First-principles data

1. In4GaAlSb6 [Cm]: DFT (PBEsol) mean distance from the Sb site to its 4 nearest neighbours 2.770 Å
2. alpha-Sn: DFT (PBEsol) density 5.668 g/cm³, mean distance to the nearest neighbour 2.827 Å, lattice constant a 6.528 Å, mean distance from the Sn site to its 4 nearest neighbours 2.827 Å [experiment: density = 5.75 g/cm³ (grey, diamond, 298 K), a = 6.49 Å (293 K, semiconducting tin)]
3. YIn3O6 [R3]: DFT (PBEsol) density 6.671 g/cm³, mean distance to the nearest neighbour 2.144 Å, lattice constant a 5.571 Å, lattice constant c 14.71 Å, mean distance from the Y site to its 6 nearest neighbours 2.271 Å
4. SnSi5 [P3m1]: DFT (r2SCAN) formation energy 0.11 eV per atom
5. FeRu [P4/mmm]: DFT (PBEsol) (remark: doubtful; without LO-TO splitting) highest zone-center phonon frequency 165 cm⁻¹
6. Pt2MnGa [Fm-3m], on the lattice of Co2MnGa: DFT (PBE) net magnetic moment 0.91 μB per atom
7. β-InSe [P6_3/mmc]: DFT (LDA) (remark: doubtful: it includes the strain energy of another functional's geometry) energy relative to the R3m structure 2.04 meV/atom
8. CdZnS2 [P3m1], ordered P3m1 structure with 12% unlike-atom pairs: DFT (PBE) formation energy -0.71 eV per atom
9. Mg2HgS2Se [Cm]: DFT (PBE) mean electron effective mass 0.19 electron masses
10. LaYO3 [P3m1], under biaxial strain of +0.75% in the (10-10) plane: MACE-MPA-0 (machine-learned potential) energy relative to the unstrained cell 0.126 meV/atom, mean in-plane stress, positive in tension 0.217 GPa
11. Sr2ZrSnO6 [Amm2]: MACE-MPA-0 (machine-learned potential) (remark: without LO-TO splitting) highest zone-center phonon frequency 735 cm⁻¹
12. MnSnBi [Fmmm], -2.25% equibiaxial strain in (010), other strain components zero: DFT (LDA) net magnetic moment 0.93 μB per atom
13. Mo4S3Se2Te3 [Pm], +1% biaxial strain in the (001) plane: DFT (LDA) (remark: doubtful) mean electron effective mass 0.57 electron masses
14. Ca2YInSe5 [Cmc2_1]: MACE-MPA-0 (machine-learned potential) volume 26.6 Å³ per atom
15. Eu2STe [P4/mmm]: DFT (PBEsol) density 6.820 g/cm³, mean distance to the nearest neighbour 3.042 Å, lattice constant a 4.303 Å, lattice constant c 6.097 Å, mean distance from the Eu site to its 6 nearest neighbours 3.045 Å
16. ScAlN2 [R-3m], under biaxial strain of +3.6% in the (10-10) plane: HSE06+D3(BJ) calculated smallest direct gap 2.517 eV
17. GeSi3O8 [C2/m]: DFT (PBEsol) lowest optical phonon at the zone centre (negative if imaginary) 199.7 cm⁻¹
18. FePdAs2Se2 [P2_1], under an applied pressure of 10 GPa: DFT (PBEsol) (remark: doubtful) hole mass (harmonic mean over directions) 0.788 m_e
19. GdCrGe3 [P6_3/mmc]: PBE+U largest spin moment on one atom 6.940 μB
20. HfZr3C3N [R3m]: DFT (PBEsol) volume 12.4 Å³ per atom
21. GaMn [Pm-3m]: SCAN (remark: not the ground state; doubtful: it includes the strain energy of another functional's geometry) formation energy -0.07 eV per atom
22. thortveitite-type Cd2As2O7 [C2/m], +1.5% biaxial strain in the (001) plane, other dimensions held: DFT (LDA) calculated smallest direct gap 1.956 eV
23. VOs2Al [Fm-3m]: MACE-MPA-0 (machine-learned potential) (remark: without LO-TO splitting) highest zone-center phonon frequency 309 cm⁻¹
24. HgZnSnS4 [I-4]: PET-OMat-S (machine-learned potential) bulk modulus 30 GPa